Simulation summary

A gain peak (mostly the O-H stretch of hydrogen-bonded OH bonded to Si; the higher in wavenumber of 2 such) in the infrared difference spectrum (after less before, reacting groups only, field normal to the surface, 20 cm-1 line width) of the step O-H* + Hf(NEtMe)4 → O-Hf(NEtMe)3* + HNEtMe on a-SiO2 terminated by OH at an areal density of 4.1 nm⁻² (1.5 nm² cell) was studied in r2SCAN+rVV10 (remark: such values missed their lab check in r2SCAN+rVV10; one small patch, and a learned potential made the glass; the product may have lower forms), where its wave number (harmonic) equals 3440 cm-1.